First-principles data

Compound  System  Theory  Mean polar displacement of the anions from their fluorite sites [Å]
polar orthorhombic (Pca21) ZrO2 with Ge on 3.12% of the cation sites and Ti on 3.12% of the cation sites  stress-free, one quasi-random Zr30GeTiO64 cell  r²SCAN+rVV10  0.254